{"formula": "polar orthorhombic zirconium dioxide", "case": "B on the Zr site", "xc": "DD-RSH-CAM", "remark": "this charge state isn't settled", "shortest B–O bond length, q = +3 [angstrom]": 1.34, "B off-site displacement, q = +3 [angstrom]": 1.24}
{"formula": "inverse spinel zinc orthostannate", "sg": "P4122, tetragonal", "case": "B on the Sn site", "xc": "DFT (r2SCAN)", "shortest B–O bond length, q = +2 [angstrom]": 1.46, "B off-site displacement, q = +2 [angstrom]": 0.72, "shortest B–O bond length, q = 0 [angstrom]": 1.39, "B off-site displacement, q = 0 [angstrom]": 1.09, "shortest B–O bond length, q = -1 [angstrom]": 1.38, "B off-site displacement, q = -1 [angstrom]": 1.07}